According to HSE06 on r2SCAN geometries, an O atom (bonded to 2 Ga and 1 Zn; 3.94 Å from the defect) at an O vacancy holding two H (charge 0; as two H on metals; the missing O was bonded to 2 In and 1 Zn; nearest metals In at 2.0 Å, In at 2.1 Å, Zn at 2.2 Å, Ga at 2.9 Å and Zn at 3.3 Å) in amorphous InGaZnO4 generated with a cooling rate of 3 K/ps (remark: such values missed their lab check; a learned potential made the glass; the sign means little, as η is near 1) has a ¹⁷O quadrupolar coupling constant C_Q of -4.86 MHz.